DFT results

NbPbSi2C2Sn2 in Pm (1 + 1 superlattice) was studied in GGA-PBEsol, where its formation energy equals 0.26 eV per atom.
YTiC4 in Pmmm was studied in MS2 (remark: doubtful: it includes the strain energy of another functional's geometry), where its formation energy equals 0.15 eV per atom.
Within SCAN, Pt<sub>3</sub>SnPbTeS in R3m, No. 160 (periodic 1/1 multilayer) (remark: doubtful: it includes the strain energy of another functional's geometry) is found to have a formation energy of -0.34 eV per atom.
Within SevenNet-l3i5 (machine-learned potential), H2Cd2O2BrCl in P3m1 (3 + 3 superlattice) is found to have a formation energy of -1.05 eV per atom.
Within MACE-MPA-0 (machine-learned potential), SrS<sub>2</sub> in I4/mmm, No. 139 is found to have a formation energy of -1.30 eV per atom.
Mg<sub>2</sub>ZnCdO<sub>4</sub> in P-4m2, No. 115 (periodic 2/2 multilayer) was studied in PBE+D3 (remark: doubtful: it includes the strain energy of another functional's geometry), where its formation energy equals -1.87 eV per atom.
SnGeSi2O8 in Pm (2 + 2 superlattice) was studied in GGA-PBE (remark: doubtful: it includes the strain energy of another functional's geometry), where its formation energy equals -1.96 eV per atom.
WO<sub>3</sub> in Pm-3m, No. 221 was studied in LAK, where its formation energy equals -2.37 eV per atom. Measurements on it find a formation enthalpy of -843 kJ/mol (ReO3 type).
Within RPBE+D3, 2H-CuInO<sub>2</sub> in P6<sub>3</sub>/mmc, No. 194 (remark: doubtful: it includes the strain energy of another functional's geometry) is found to have a formation energy of -1.08 eV per atom.
Within optB88-vdW, Zr<sub>2</sub>S<sub>2</sub>SeTe in P3m1, No. 156 (remark: doubtful: it includes the strain energy of another functional's geometry) is found to have a formation energy of -1.47 eV per atom.
Cu<sub>2</sub>InGaO<sub>4</sub> in P-3m1, No. 164 (periodic 1/1 multilayer) was studied in GGA-PBE, where its formation energy equals -1.19 eV per atom.
LaYSc<sub>2</sub>O<sub>6</sub> in P-6m2, No. 187 (periodic 2/2 multilayer) was studied in PW91 (remark: doubtful: it includes the strain energy of another functional's geometry), where its formation energy equals -3.63 eV per atom.
ZrTaW in Imma, No. 74 was studied in r²SCAN, where its formation energy equals 0.32 eV per atom.
Within r²SCAN+rVV10, VMoSSeTe<sub>2</sub> in P3m1, No. 156 (periodic 2/2 multilayer) (remark: doubtful: it includes the strain energy of another functional's geometry) is found to have a formation energy of -0.60 eV per atom.
Within GGA-PBE, FeNiB<sub>2</sub> in Pmn2<sub>1</sub>, No. 31 is found to have a formation energy of -0.33 eV per atom.
Within PET-OMAD-S (machine-learned potential), A15 Nb<sub>3</sub>Ga is found to have a formation energy of -0.20 eV per atom.
NaLiSb<sub>2</sub>Se<sub>4</sub> in Pmm2, No. 25 (periodic 1/1 multilayer) was studied in r²SCAN, where its formation energy equals -0.69 eV per atom.
Co<sub>2</sub>Ni<sub>2</sub>Si<sub>3</sub>Ge in Pm, No. 6 was studied in MACE-MPA-0 (machine-learned potential), where its formation energy equals -0.47 eV per atom.
Within LDA, LiAuPdO2 in Imm2 (remark: doubtful: it includes the strain energy of another functional's geometry) is found to have a formation energy of -0.80 eV per atom.
Li2CuHgSb2 in P3m1 (3 + 3 superlattice) was studied in PBEsol+D3(BJ) (remark: doubtful: it includes the strain energy of another functional's geometry), where its formation energy equals -0.28 eV per atom.
Within GGA-PBE, Ni7Sn2Si2 in P3m1 (2 + 2 superlattice) is found to have a formation energy of -0.21 eV per atom.
NaLiSe<sub>2</sub> in P6<sub>3</sub>/mmc, No. 194 was studied in PBE+D3(BJ) (remark: doubtful: it includes the strain energy of another functional's geometry), where its formation energy equals -0.84 eV per atom.
Cd<sub>2</sub>BiCl in P-6m2, No. 187 was studied in r²SCAN (remark: doubtful: it includes the strain energy of another functional's geometry), where its formation energy equals -0.37 eV per atom.
Co<sub>2</sub>PdPtNi<sub>4</sub> in P2/m, No. 10 (periodic 1/1 multilayer) was studied in GGA-PBEsol, where its formation energy equals 0.03 eV per atom.
Within r²SCAN, Rb<sub>2</sub>Li<sub>2</sub>SeS in P4mm, No. 99 (periodic 1/1 multilayer) is found to have a formation energy of -1.40 eV per atom.
Within r²SCAN, Ta4NbVN6 in P-6 (1 + 1 superlattice) (remark: doubtful: it includes the strain energy of another functional's geometry) is found to have a formation energy of -1.29 eV per atom.
Within GGA-PBE, Zr<sub>2</sub>HfTaGe<sub>4</sub> in Pmmm, No. 47 (periodic 2/2 multilayer) is found to have a formation energy of -0.42 eV per atom.
Nb<sub>6</sub>InPt in Pm-3, No. 200 (periodic 1/1 multilayer) was studied in r²SCAN, where its formation energy equals -0.25 eV per atom.
InMgSiN<sub>3</sub> in Cc, No. 9 was studied in PET-OMat-S+D3(BJ) (machine-learned potential), where its formation energy equals -0.90 eV per atom.
Within GGA-PBEsol, Li<sub>4</sub>Hf<sub>2</sub>TaV in Pmm2, No. 25 (periodic 1/1 multilayer) is found to have a formation energy of 0.40 eV per atom.
Within LDA, ScVSi<sub>2</sub> in Pmn2<sub>1</sub>, No. 31 (remark: doubtful: it includes the strain energy of another functional's geometry) is found to have a formation energy of -0.66 eV per atom.
LiInAu<sub>2</sub>B<sub>4</sub>C<sub>4</sub> in P-3m1, No. 164 (periodic 1/1 multilayer) was studied in vdW-DF-cx (remark: doubtful: it includes the strain energy of another functional's geometry), where its formation energy equals 0.31 eV per atom.